First-principles data

Crystal, System, Functional, Result
[Sn(C2O4)(OH)]- (solvent: water), "distorted trigonal pyramidal, singlet, ligand bound by 2 carboxyl O; ligand, in any protonation state: oxalate", ωB97M-V/SMD//B3LYP-D4 with no outer waters, intrinsic atomic orbital charge on Sn 1.14 e; intrinsic atomic orbital charge on the oxalate ligand -1.53 e; intrinsic atomic orbital charge on the hydroxide ligand -0.61 e; intrinsic atomic orbital charge on the most positive H 0.381 e
aqueous-phase [Sn(C2H8N2)(C2H9N2)(OH)]2+, "distorted seesaw, singlet, ligand bound by 3 amine N, protonated at amine N; ligand, in any protonation state: ethylenediamine", ωB97M-V/SMD//B3LYP-D4 with no outer waters, intrinsic atomic orbital charge on Sn 0.99 e; intrinsic atomic orbital charge on the C2H8N2 ligand 0.48 e; intrinsic atomic orbital charge on the C2H9N2 ligand 1.07 e; intrinsic atomic orbital charge on the hydroxide ligand -0.54 e; intrinsic atomic orbital charge on the most positive H 0.385 e